DFT results

crystal; space group; system; functional; remark; result
Ti2Ta5; R-3m; -1% uniaxial strain along [11-20]; EAM (force field); -; "E_strain 0.893 meV atom⁻¹; uniaxial stress σ (positive in tension) -1.617 GPa"
Mg2Cu3SbO6; R-3c, rhombohedral; biaxially strained by -0.8% in the (10-10) plane; DFT-PBEsol; -; "E_strain 1.943 meV atom⁻¹; ⟨σ_∥⟩ (tension positive) -2.711 GPa"
In3Ga4SbAs6; Cm, monoclinic; biaxially strained by -2% in the (001) plane; PET-OMat-S (machine-learned potential); -; "E_strain 7.530 meV atom⁻¹; ⟨σ_∥⟩ (tension positive) -2.263 GPa"
BST50 (BaSrTi2O6); P4/mmm, tetragonal; +1.6% biaxial strain parallel to (001), zero out-of-plane strain; DFT-PBEsol; -; "E_strain 7.611 meV atom⁻¹; ⟨σ_∥⟩ (tension positive) 6.392 GPa"
Ge4SiC5; Cm; +1% uniaxial strain along [010]; DFT-PBEsol; -; "E_strain 0.899 meV atom⁻¹; uniaxial stress σ (positive in tension) 2.374 GPa"
PbCd2ZnSe4; Cm, monoclinic; +1.6% biaxial strain parallel to (010), zero out-of-plane strain; DFT-PBEsol; -; "E_strain 3.919 meV atom⁻¹; ⟨σ_∥⟩ (tension positive) 1.498 GPa"
delta-AuSn; P63/mmc; +1.5% uniaxial strain along [0001], other dimensions held; DFT-PBEsol; doubtful; E_strain 2.669 meV atom⁻¹
Mo3GeSi5; I4mm; -1% biaxial strain in the (110) plane; PET-OMAD-S (machine-learned potential); -; "E_strain 4.222 meV atom⁻¹; ⟨σ_∥⟩ (tension positive) -5.162 GPa"
La4CoBiSb; Amm2, orthorhombic; uniaxial strain ∥ [100]: +3%; MACE-MPA-0 (machine-learned potential); -; "E_strain 4.645 meV atom⁻¹; uniaxial stress σ (positive in tension) 1.588 GPa"
ordered WSe1.25Te0.75; P3m1, trigonal; biaxially strained by +2% in the (0001) plane; DFT (LDA); -; "E_strain 10.60 meV atom⁻¹; ⟨σ_∥⟩ (tension positive) 3.895 GPa"
cadmium metastannate (CdSnO3); R-3c, rhombohedral; biaxially strained by +2% in the (0001) plane; DFT-PBEsol; doubtful: two programs disagree under PBEsol; E_strain 9.945 meV atom⁻¹
Cu4AlGa2BS8; C2, monoclinic; -1.5% biaxial strain parallel to (001), zero out-of-plane strain; DFT-PBEsol; doubtful: two programs disagree under PBEsol; E_strain 5.758 meV atom⁻¹
In2ZnN; Cmcm, orthorhombic; uniaxial strain ∥ [100]: +1.5%; MACE-MPA-0 (machine-learned potential); -; "E_strain 0.506 meV atom⁻¹; uniaxial stress σ (positive in tension) 0.596 GPa"
Ba3SSe2; P-3m1; +2% biaxial strain in the (11-20) plane; DFT-PBEsol; -; "E_strain 6.163 meV atom⁻¹; ⟨σ_∥⟩ (tension positive) 1.479 GPa"
BaAl2ZrO6; P2_1/c, monoclinic; biaxially strained by +1.2% in the (001) plane; MACE-MPA-0 (machine-learned potential); -; "E_strain 2.035 meV atom⁻¹; ⟨σ_∥⟩ (tension positive) 1.890 GPa"
Ni7Mg; Fm-3m, cubic; +1% biaxial strain parallel to (001), zero out-of-plane strain; DFT-PBEsol; -; "E_strain 2.593 meV atom⁻¹; ⟨σ_∥⟩ (tension positive) 3.883 GPa"